Simulation summary

Q: What does RPBE on rescaled r2SCAN geometries give for cleavage through a sheet of Al on Ru sites in the (0001) plane of hexagonal ruthenium (P63/mmc) (7.9 Al per nm² or 1 per 2 primitive cells of the plane, neutral cell, cut between atomic planes 2.13 Å apart) (remark: not checked against measurements; may be of another magnetic state)?
A: The change in work of separation per Al solute atom vs. the undoped crystal, without surface relaxation is -0.78 eV, the ideal cleavage strength (rigid separation, estimated at the opening where the r2SCAN stress peaks) is 29.6 GPa and the relative change in peak traction compared with the pure crystal, estimated at the r2SCAN peak opening is -15.3 %.